First-principles data

1. fluorinated monoclinic ZrO2(-111), with 18.0 F per nm², ligand transfer F* + In(CH3)3 → CH3* + InF(CH3)2, which hands CH3 to a top Zr atom (originally bonded to 5 F and 3 O), 1.33 nm² cell: r²SCAN+rVV10 (remark: the starting site has a lower form; the surface is metastable, as it has a lower form) r(C-Zr) at the TS, bond formed 2.63 Å, r(In-F) at the TS, bond formed 2.21 Å, indium-carbon distance in the transition-state geometry, for the bond that breaks 2.41 Å, fluorine-zirconium distance in the transition-state geometry, for the bond that breaks 2.00 Å, lower bound on the magnitude of the transition-state imaginary frequency 40 cm-1